Computed values

Calculations on ordered Mg0.4Zn0.6O (space group Imm2, orthorhombic) ((001) plane strained biaxially by -3%) with BLYP (remark: doubtful) yield a hole effective mass (harmonic mean over directions) of 0.879 mₑ.
With LDA, we obtain for Li3AsO4 (space group P-43n) a hole effective mass (harmonic mean over directions) of 1.649 mₑ.
With r2SCAN, we obtain for Sb7O5F11 (space group C2, monoclinic) (external pressure of 5 GPa) (remark: doubtful) a hole effective mass (harmonic mean over directions) of 4.861 mₑ.
With rVV10, we obtain for Hf4ZrSSe9 (space group P3m1) a hole effective mass (harmonic mean over directions) of 0.314 mₑ.
With r²SCAN+D3(BJ), we obtain for C16H10HgN4S4 (space group C2) (remark: doubtful) a hole effective mass (harmonic mean over directions) of 8.625 mₑ.
With r2SCAN, we obtain for ordered In0.5Ga0.5Cl3 (space group C2, monoclinic) a hole effective mass (harmonic mean over directions) of 2.378 mₑ.
With r²SCAN+D3(BJ), we obtain for ordered InSe0.5S0.5 (space group R3m, rhombohedral) a hole effective mass (harmonic mean over directions) of 0.283 mₑ.
With GLLB-SC, we obtain for CSe2 (space group Pbcn) (remark: doubtful) a hole effective mass (harmonic mean over directions) of 1.087 mₑ.
With LDA (VWN), we obtain for CaAt2 (space group P-3m1) (+1% biaxial strain in the (0001) plane) a hole effective mass (harmonic mean over directions) of 0.562 mₑ.
Calculations on C20H17N3O3 (space group P1, triclinic) (external pressure of 1.5 GPa) with mTASK (remark: doubtful) yield a hole effective mass (harmonic mean over directions) of 5.632 mₑ.
With PBEsol, we obtain for CsAuS2 (space group Cmcm, orthorhombic) a hole effective mass (harmonic mean over directions) of 1.016 mₑ.
With LDA, we obtain for AuC2N3 (space group Cmcm) a hole effective mass (harmonic mean over directions) of 0.496 mₑ.